formula & case & method & remark & result \\
\hline
acac adsorbed on Al-terminated θ-CuAl2(001) precovered with 10.9 O per nm² & 1.83 nm² cell, acac: acetylacetonate & RPBE//rev-vdW-DF2 & the same calculation in rev-vdW-DF2 missed its lab check on clean surfaces; the surface itself rearranges; the layer rearranges into a higher form than its reference, and a lower one may exist; an adsorbed state may be short-lived; the layer has a lower arrangement that the search missed; the clean surface's cell may differ in width & change in adsorption energy from the clean surface (positive if weaker) 0.17 eV \\
substitutional N at the O site in a-InGaZnO with In:Ga:Zn = 3:1:1 & charge +1, as N bonded to an O, with O bonded to Ga at 1.95 Å, Ga at 1.96 Å, and N bonded to Zn at 1.95 Å, Zn at 2.01 Å, In at 2.27 Å & DFT (r2SCAN) & a learned potential made the glass & O-N bond length 1.552 Å; highest harmonic wavenumber of the defect's atoms, with the host held 717 cm-1; Bader charge of that O -0.90 e; Bader charge of that N -0.86 e \\